Computed values

Formula, Space group, Functional, Result
KLiZnO2, C2/m, DFT (r2SCAN), crystallographic density Dx 3.74 g/cm3; signed distance to the hull of all other phases (positive above) -29 meV atom⁻¹; E_coh 3.62 eV/atom
ordered Mg₀.₅Hg₀.₅Te, R3m, DFT (r2SCAN), maximum directional lattice thermal conductivity at room temperature from the Boltzmann transport equation with r2SCAN 2.04 W m-1 K-1; r2SCAN isotope effect P = (κ_pure − κ_nat)/κ_nat on the lattice thermal conductivity at room temperature 0.96 %
SrMg2Cu9, P63/mmc, DFT (r2SCAN), crystallographic density Dx 6.63 g/cm3; signed distance to the hull of all other phases (positive above) 3 meV atom⁻¹; E_coh 3.44 eV/atom; DOS(EF) 0.36 per eV per atom
Cu2SiSe3, Cc, r2SCANh, εs 10.4